Calculations on the (100) facet of TiW4 [C2/m] (6.5 Å thick film) with WC yield an electronic density of states near the Fermi level (within about 0.2 eV) of 1.248 states/eV per atom.
Calculations on a (10-10)-oriented slab of TiCrSb2 (~14 Å thick, outermost Sb replaced by Bi) with DFT (LDA) yield an electronic density of states near the Fermi level (within about 0.2 eV) of 0.628 states/eV per atom, a spin polarisation in the vicinity of the Fermi level of 5.71 % and a maximum local spin moment of 2.810 μ_B.
Calculations on the (001) surface of PtNi2 [Immm] (7.7 Å film) with DFT (r2SCAN) yield an electronic density of states near the Fermi level (within about 0.2 eV) of 0.885 states/eV per atom, a spin polarisation in the vicinity of the Fermi level of -67.80 % and a maximum local spin moment of 0.987 μ_B.
With optB88-vdW, we obtain for a freestanding sheet of ZrSnTe4 [P2/m] (2L) (remark: doubtful: the k-mesh, or the interpolation on it, may be too coarse) an electronic density of states near the Fermi level (within about 0.2 eV) of 0.347 states/eV per atom.
With optB86b-vdW, we obtain for a freestanding sheet of YCBr [C2/m] (layer number N = 1) an electronic density of states near the Fermi level (within about 0.2 eV) of 0.268 states/eV per atom.
Calculations on a (001) film of ZrPt (about 8 Å thick) with DFT (LDA) yield an electronic density of states near the Fermi level (within about 0.2 eV) of 0.811 states/eV per atom.
With DFT (LDA), we obtain for the (11-20) surface of Al2PAs [R-3m] (16.4 Å film) an electronic density of states near the Fermi level (within about 0.2 eV) of 0.374 states/eV per atom.
Calculations on B20 MnSi with DFT (LDA) yield an electronic density of states near the Fermi level (within about 0.2 eV) of 0.816 states/eV per atom, a spin polarisation in the vicinity of the Fermi level of -21.38 % and a maximum local spin moment of 0.845 μ_B. In the lab, MnSi (P213) shows an ordered moment of 0.4 μB (B20, for Mn, approximate, helical ordered state).